Simulation summary

one-shot HSE06 on r2SCAN+rVV10 orbitals and geometries run on vacuum-separated Hf₀.₅Zr₀.₅O₂ (-111) slab containing 6 cation layers and constructed from the monoclinic structure (space group P21/c), Hf/Zr alternating planes, non-passivated, 1 Ca_Hf and 1 V_O in each 44 Å² cell, dopants placed in the second cation layer (remark: the same calculation in r2SCAN+rVV10 missed its lab check; includes a move of the O vacancy to the surface) finished: Ca segregation energy relative to the film centre, negative when favourable = -0.897 eV per Ca